DFT results

* pyrrole adsorbed on β-Si3N4(0001) with 6.0 NH2 and 6.0 NH per nm², coverage 0.67 per nm², intact: r²SCAN+rVV10 (remark: not checked against measurements) adsorption energy (negative if bound) -0.56 eV